Sr2Rh5B4 [Fmmm, no. 69] was studied in r2SCAN, where its density equals 7.76 g/cm³, its energy above competing phases equals 1 meV/atom, its cohesive energy equals 5.67 eV/atom and its states at Fermi level equals 0.41 per eV per atom.